| compound | case | method | remark | result |
|---|---|---|---|---|
| α-cristobalite SiO2(101) surface with 4.9 single silanols/nm² | etch step (*O)SiCl3 + HCl(g) + H2O(g) → *OH + H2O(g) + SiCl4(g) (HCl breaking the last Si-O back bond, with H2O as the proton's relay; once the site has reacted with 2 HCl), periodic slab with a lateral area of 1.63 nm² | r2SCAN+rVV10 | a proton is already shared or passed in the adsorbed state; other bonds change too; the saddle covers only a later part of the step; the saddle covers only part of the step | zero-point contribution to the activation barrier measured from the adsorbed reactant -0.06 eV |
| Cl-terminated Ge(001)-(2×1) except at the reaction site | reaction AsH2C(CH3)3(g) → AsHC(CH3)3* + H* (dissociative adsorption) at the two atoms of one dimer (bare Ge and bare Ge), 2.56 nm² slab cell | r2SCAN+rVV10 | - | ZPE contribution to the surface reaction barrier Ea, referenced to the adsorbed reactant -0.10 eV; ZPE contribution to the saddle-point energy relative to the separated reactants -0.07 eV; change in zero-point energy on adsorption, before reaction 0.03 eV; ΔE_ZPE of the product state, referenced to the separated reactants 0.01 eV |
| otherwise H-covered Si(001)-2×1 | reaction GeH3SiH3(g) → GeH3* + SiH3* (dissociative adsorption) at neighbouring atoms of two dimers in one row (bare Si and bare Si), 2.36 nm² cell | r2SCAN+rVV10 | - | ZPE contribution to the surface reaction barrier Ea, referenced to the adsorbed reactant -0.03 eV; ZPE contribution to the saddle-point energy relative to the separated reactants -0.02 eV; change in zero-point energy on adsorption, before reaction 0.01 eV |
| otherwise H-covered Si(110) | reaction C2H2(g) → C2H2* (addition to dangling bonds; one C atom bonds to each site) at two top atoms that face each other across a trough (bare Ge and bare Ge), 1.25 nm² cell | r2SCAN+rVV10 | - | ZPE contribution to the surface reaction barrier Ea, referenced to the adsorbed reactant -0.02 eV; ZPE contribution to the saddle-point energy relative to the separated reactants -0.01 eV; change in zero-point energy on adsorption, before reaction 0.01 eV; ΔE_ZPE of the product state, referenced to the separated reactants 0.13 eV |